DFT results

Zr₂Pd₂Ag₂InAl (P4̄m2) | r²SCAN | average Bader volume of Zr: 14.1 Å^3 | average Bader volume of Pd: 22.0 Å^3 | average Bader volume of Ag: 20.0 Å^3 | average Bader volume of In: 19.1 Å^3 | average Bader volume of Al: 11.5 Å^3